Computed values

crystal; space group; method; remark; area fraction of the dominant facet family in the Wulff shape [%]
Nb₅Mo₄; I4/mmm; r2SCAN; 62% if the elements aren't told apart; 36
Ti₄WC₅; C2/m; r2SCAN; 100% if the elements aren't told apart; 67
Ag₇Sn₃; C2/m; r2SCAN+rVV10; 65% if the elements aren't told apart; 34
TaNb₄W₄; I4/mmm; r2SCAN; 71% if the elements aren't told apart; 41